{"formula": "dissociative attachment of a free electron to CH₂FO (gas phase, products HCOF⁻ and H)", "case": "parent molecule: fluoromethoxy radical", "xc": "r2SCAN-D4//ωB97X-D3(BJ)", "remark": "not checked against measurements", "thermodynamic threshold energy at 0 K [eV]": 1.02}
{"formula": "dissociative attachment (e + Fe(NO) → NO⁻ + Fe, gas phase)", "xc": "B2GP-PLYP-D3(BJ)//ωB97X-D3(BJ)", "remark": "not checked against measurements; a ground state's spin is unsure", "thermodynamic threshold energy at 0 K [eV]": 0.57}
{"formula": "fragmentation of gaseous WCl₅(OH) into WCl₅ and OH⁻ upon electron capture", "xc": "r2SCAN-D4//ωB97X-D3(BJ)", "remark": "not checked against measurements", "thermodynamic threshold energy at 0 K [eV]": 1.50}
{"formula": "gas-phase dissociative ionization e⁻ + OSiMe3 → SiMe3⁺ + O + 2 e⁻", "case": "parent molecule: trimethylsiloxyl radical", "xc": "PBE0-D3(BJ)//ωB97X-D3(BJ)", "remark": "not checked against measurements", "thermodynamic threshold energy at 0 K [eV]": 11.07}
{"formula": "the gas-phase dissociative ionization e⁻ + SnF2I → SnF2 + I⁺ + 2 e⁻", "xc": "CCSD(T)//ωB97X-D3(BJ)", "remark": "not checked against measurements", "thermodynamic threshold energy at 0 K [eV]": 10.70}
{"formula": "neutral loss of SH on electron ionization of gaseous Ta(SH)₂ (products: Ta(SH)⁺ + SH + 2 e⁻)", "xc": "PBE0-D3(BJ)//ωB97X-D3(BJ)", "remark": "not checked against measurements; a ground state's spin is unsure", "thermodynamic threshold energy at 0 K [eV]": 11.02}
{"formula": "the gas-phase dissociative electron attachment e⁻ + ZrF4(PMe3) → ZrF3(PMe3)⁻ + F", "xc": "r2SCAN-D4//ωB97X-D3(BJ)", "remark": "not checked against measurements; a ground state's spin is unsure", "thermodynamic threshold energy at 0 K [eV]": 6.46}
{"formula": "the gas-phase dissociative electron attachment e⁻ + EtCOMe → CH3CH2C(O)CH2⁻ + H", "case": "parent molecule: 2-butanone", "xc": "B2GP-PLYP-D3(BJ)//ωB97X-D3(BJ)", "remark": "not checked against measurements", "thermodynamic threshold energy at 0 K [eV]": 2.30}
{"formula": "reaction MgCl(OH)(g) + e⁻ → MgCl⁻(g) + OH(g)", "xc": "r2SCAN-D4//ωB97X-D3(BJ)", "remark": "not checked against measurements", "thermodynamic threshold energy at 0 K [eV]": 3.06}
{"formula": "the gas-phase dissociative electron attachment e⁻ + ZrCp(NH2)3 → ZrCp(NH2)2 + NH2⁻", "xc": "B2GP-PLYP-D3(BJ)//ωB97X-D3(BJ)", "remark": "not checked against measurements", "thermodynamic threshold energy at 0 K [eV]": 3.41}
{"formula": "gas-phase dissociative electron attachment e⁻ + TiF4(PMe3) → TiF4⁻ + PMe3", "xc": "r2SCAN-D4//ωB97X-D3(BJ)", "remark": "not checked against measurements", "thermodynamic threshold energy at 0 K [eV]": -0.45}
{"formula": "dissociative electron ionisation of an isolated CHF₂Br molecule giving neutral CHFBr, F⁺ and 2 outgoing electrons", "xc": "PBE0-D3(BJ)//ωB97X-D3(BJ)", "thermodynamic threshold energy at 0 K [eV]": 22.33}
{"formula": "the gas-phase dissociative ionization e⁻ + Si5H12 → Si(SiH3)3⁺ + SiH3 + 2 e⁻", "xc": "ωB97M-V//ωB97X-D3(BJ)", "remark": "not checked against measurements", "thermodynamic threshold energy at 0 K [eV]": 10.29}
{"formula": "dissociative electron ionisation of an isolated ZrCl₃(OCH₂CF₃) molecule giving neutral ZrCl₂(OCH₂CF₃), Cl⁺ and 2 outgoing electrons", "xc": "B2GP-PLYP-D3(BJ)//ωB97X-D3(BJ)", "remark": "not checked against measurements", "thermodynamic threshold energy at 0 K [eV]": 17.89}
{"formula": "gas-phase dissociative ionization e⁻ + SiH(NEt2)2 → Si(NEt2)2 + H⁺ + 2 e⁻", "xc": "PBE0-D3(BJ)//ωB97X-D3(BJ)", "remark": "not checked against measurements", "thermodynamic threshold energy at 0 K [eV]": 15.60}
{"formula": "gas-phase dissociative ionization e⁻ + ZnMe(NMe2) → ZnMe + NMe2⁺ + 2 e⁻", "xc": "CCSD(T)//ωB97X-D3(BJ)", "remark": "not checked against measurements; a ground state's spin is unsure; the ion is taken intact, though it has a lower isomer", "thermodynamic threshold energy at 0 K [eV]": 12.13}
{"formula": "gas-phase ion-pair formation e⁻ + SiMe2(NHMe) → SiMe2⁻ + NHMe⁺ (rearranged) + e⁻", "xc": "r2SCAN-D4//ωB97X-D3(BJ)", "remark": "not checked against measurements", "thermodynamic threshold energy at 0 K [eV]": 8.79}
{"formula": "the gas-phase dissociative electron attachment e⁻ + Sc(SiMe3)Cl2 → Sc(SiMe3)Cl + Cl⁻", "xc": "ωB97M-V//ωB97X-D3(BJ)", "remark": "not checked against measurements", "thermodynamic threshold energy at 0 K [eV]": 1.59}
{"formula": "the gas-phase dissociative electron attachment e⁻ + tBuCHO → (CH3)3CCO + H⁻", "case": "parent molecule: 2,2-dimethylpropanal", "xc": "ωB97M-V//ωB97X-D3(BJ)", "remark": "not checked against measurements", "thermodynamic threshold energy at 0 K [eV]": 3.00}
{"formula": "gas-phase electron-impact dissociative ionization PbI₃ + e⁻ → PbI₂⁺ (rearranged) + I + 2e⁻", "xc": "r2SCAN-D4//ωB97X-D3(BJ)", "remark": "not checked against measurements", "thermodynamic threshold energy at 0 K [eV]": 9.30}
{"formula": "electron-impact ion-pair formation from gas-phase YH₂(NH₂) yielding YH₂⁺ and NH₂⁻", "xc": "B2GP-PLYP-D3(BJ)//ωB97X-D3(BJ)", "remark": "not checked against measurements", "thermodynamic threshold energy at 0 K [eV]": 9.91}
{"formula": "the gas-phase dissociative ionization e⁻ + SF3Br → SF3 + Br⁺ + 2 e⁻", "xc": "PBE0-D3(BJ)//ωB97X-D3(BJ)", "remark": "not checked against measurements", "thermodynamic threshold energy at 0 K [eV]": 13.54}
{"formula": "loss of H⁻ from CH₂Br₂ on gas-phase electron attachment to leave neutral CHBr₂", "xc": "PBE0-D3(BJ)//ωB97X-D3(BJ)", "remark": "not checked against measurements", "thermodynamic threshold energy at 0 K [eV]": 3.37}
{"formula": "gas-phase dissociative ionization e⁻ + CoCp(OH2) → Co(OH2) + Cp⁺ + 2 e⁻", "xc": "ωB97M-V//ωB97X-D3(BJ)", "remark": "not checked against measurements", "thermodynamic threshold energy at 0 K [eV]": 11.56}